| Crystal | Symmetry | System | Theory | Volume [Å³ per atom] |
|---|---|---|---|---|
| Ga3 In1 N1 Sb3 | Cm | - | MACE-MPA-0 (machine-learned potential) | 24 |
| S1 Se2 Sn2 | Pm | - | LDA | 24 |
| Ge1 Zn2 | Fm-3m | - | GGA-PBEsol | 17 |
| Br1 Cl1 H4 O2 Sr1 | Cm | - | MS1 | 19 |
| Cr2 Hf6 In3 Nb1 | Cmmm | - | GGA-PBEsol | 19 |
| K2HgBr2Cl2 | C2/m | - | GGA-PBEsol | 31 |
| cubic perovskite BaMoO3 | - | [001] axis strained uniaxially by -0.5% | HSE12s | 13 |
| Ag1 Cu2 Fr1 Se1 Te1 | Cm | (1+1) SL | GGA-PBEsol | 33 |
| As3 In7 P2 Sb2 | R3m | - | GGA-PBEsol | 29 |
| A15 Nb3Te | - | - | PET-OMAD-S (machine-learned potential) | 18 |
| Pt2 S2 Se4 Ti1 | C2/m | - | LDA | 19 |
| As4 Be1 Ge1 Mn1 Si1 | I-4 | - | HSE06 | 21 |